Computed values

According to r2SCAN, tetragonal ScCmO4 (#123) has a reflection dip wavelength λ_dip of 410 nm and a reflectivity at the bottom of the spectral dip of 13 %.